First-principles data

We ran PBE on a 2D form of zirconium sulfide (ZrS2) (+2% biaxial strain in its plane) (remark: without LO-TO splitting) and found that its highest Γ-point phonon frequency is 318 cm^-1.